Calculated properties

1. ScNi2Ga [Cmcm]: hybrid DFT (HSE06) (remark: doubtful: it includes the strain energy of another functional's geometry) enthalpy of formation -0.5 eV per atom